{"compound": "Ir1 Pd1 Ti2", "space_group": "Fm-3m, #225", "method": "r2SCAN", "absorption of a small sphere in water (400 to 700 nm) [μm²/μm³]": 14, "absorption of a small sphere in water (700 to 1350 nm) [μm²/μm³]": 7.2}
{"compound": "SrNiIrO6", "space_group": "P312", "method": "r2SCAN+U", "electrons per atom (filled shells, Ni 3d)": 7.9, "band centre from the valence band top (filled shells, Ni 3d) [eV]": -4.21, "electrons per atom (filled shells, Ir 5d)": 6.0, "band centre from the valence band top (filled shells, Ir 5d) [eV]": -4.91, "electrons per atom (filled shells, O 2p)": 4.9, "band centre from the valence band top (filled shells, O 2p) [eV]": -3.24}
{"compound": "Cs2NaGa3F12", "space_group": "R-3m", "method": "r2SCAN", "electron density of states mass [m_e]": 0.54, "effective density of conduction states at 300 K [per cm³]": 9.8e+18, "distance to the next conduction band [eV]": 3.03, "hole mass [m_e]": 11, "hole density of states mass [m_e]": 19, "effective density of valence states at 300 K [per cm³]": 2.1e+21}
{"compound": "Y2NiGa8", "space_group": "P4/mmm", "method": "r2SCAN", "field gradient Vzz (Ni) [×10²¹ V/m²]": -1.59, "field gradient's asymmetry (Ni)": 0.00, "quadrupole coupling size (Ni) [MHz]": 6.21, "highest NQR line (Ni) [MHz]": 3.11}
{"compound": "YCu3Zn2", "space_group": "P6/mmm", "method": "r2SCAN", "formation energy [eV per atom]": -0.26}
{"compound": "Eu4 O19 Re6", "space_group": "I23, #197", "method": "r2SCAN", "states at Fermi level with spin-orbit coupling [per eV per atom]": 0.79}
{"compound": "Ca1 O12 P3 Ti1 W1", "space_group": "Cc, #9", "method": "r2SCAN+U", "elastic constant (C11) [GPa]": 218, "elastic constant (C12) [GPa]": 115, "elastic constant (C13) [GPa]": 96.3, "elastic constant (C22) [GPa]": 194, "elastic constant (C23) [GPa]": 106, "elastic constant (C33) [GPa]": 182}
{"compound": "F1 N1 Zr1", "space_group": "R-3m, #166", "method": "r2SCAN", "electrons per atom (filled shells, Zr 4d)": 1.9, "band centre from the valence band top (filled shells, Zr 4d) [eV]": -3.11, "electrons per atom (filled shells, N 2p)": 4.1, "band centre from the valence band top (filled shells, N 2p) [eV]": -2.05, "electrons per atom (filled shells, F 2p)": 5.6, "band centre from the valence band top (filled shells, F 2p) [eV]": -5.34}
{"compound": "Ni1 Ru3 Y2", "space_group": "R-3m, #166", "method": "r2SCAN", "calculated band gap [eV]": 0.00}
{"compound": "Ca1 Cl8 K6", "space_group": "Fm-3m, #225", "method": "HSE06", "calculated band gap [eV]": 6.70}
{"compound": "Cu1 In3 Mg3 Rh2", "space_group": "P-62m, #189", "method": "r2SCAN", "interband ε2 (3 eV)": 11, "interband ε2 (5 eV)": 4.9}
{"compound": "Ba1 Ca2 Mg1 Pt1", "space_group": "P4/mmm, #123", "method": "r2SCAN", "elastic constant (C11) [GPa]": 69.3, "elastic constant (C12) [GPa]": 14.8, "elastic constant (C13) [GPa]": 13.9, "elastic constant (C33) [GPa]": 66.6, "elastic constant (C44) [GPa]": 12.7, "elastic constant (C66) [GPa]": 12.1}
{"compound": "Ir1 Si2 V2", "space_group": "P4/mbm, #127", "method": "r2SCAN", "magnetic moment [μB per atom]": 0.00}
{"compound": "Rh4Zn3Al", "space_group": "P4/mmm", "method": "r2SCAN", "nearest neighbours (Rh–Al) [Å]": 2.56, "nearest neighbours (Rh–Zn) [Å]": 2.57}
{"compound": "Au1 Mg2 Pd3", "space_group": "Cmmm, #65", "method": "r2SCAN", "mean interband ε2 from 800 to 2500 nm": 22}
{"compound": "Cs1 F6 Np1 Rb1", "space_group": "P-31c, #163", "method": "r2SCAN", "electron density of states mass [m_e]": 29, "effective density of conduction states at 300 K [per cm³]": 4e+21, "distance to the next conduction band of its spin [eV]": 0.00, "hole density of states mass [m_e]": 31, "effective density of valence states at 300 K [per cm³]": 4.3e+21, "distance to the next valence band of its spin [eV]": 0.00}